Calculated properties

Cs2TlFeO4 in I-4; r2SCAN+U; m_e* 0.84 m0
monoclinic KTlGeO4 in #11; r²SCAN; m_e* 0.43 m0
monoclinic Rb2MnI4 in #11; r2SCAN+U+rVV10; m_e* 22.00 m0
orthorhombic K2SrTiO4 in #31; r²SCAN; m_e* 0.65 m0
K2S in Fm-3m; r2SCAN+rVV10; m_e* 0.38 m0
monoclinic C10H10N4O4S2 in #14; r2SCAN+rVV10; m_e* 2.70 m0
monoclinic NaLiInF5 in #15; r²SCAN; m_e* 0.67 m0
triclinic FeGe(BO3)2 in #2; r2SCAN+U; m_e* 5.90 m0
monoclinic K3TlPu2Se6 in #12; r2SCAN+rVV10; m_e* 11.00 m0
hexagonal Nd4MnOSe6 in #186; r²SCAN; m_e* 2.50 m0
CaTiO3 in P21/c; r²SCAN; m_e* 4.00 m0
rutile VO2 in P42/mnm; r2SCAN+U; m_e* 0.91 m0